First-principles data

1. Be2H3NBr2 (C2, no. 5): r2SCAN+rVV10 magnetic moment 0.00 Bohr magnetons per atom
2. TcOCl2 (Immm): r2SCAN+rVV10 magnetic moment 0.00 Bohr magnetons per atom
3. TaHf3LaO10 (Cm, no. 8): GGA-PBE magnetic moment 0.00 Bohr magnetons per atom
4. Mn6Au2Sn (I4/mmm): r²SCAN magnetic moment 0.00 Bohr magnetons per atom